Calculated properties

At the HSE06 on r²SCAN geometries level, an O atom (bonded to 2 Ga and 2 Zn; 3.87 Å from the defect) at an O vacancy (charge 0; the missing O was bonded to 2 Ga and 1 Zn; nearest metals Ga at 1.6 Å, Zn at 1.6 Å, Ga at 1.7 Å, Zn at 3.1 Å and In at 3.3 Å) in amorphous InGaZnO4 (remark: such values missed their lab check; a learned potential made the glass) shows a ¹⁷O quadrupolar coupling constant C_Q of -1.65 MHz.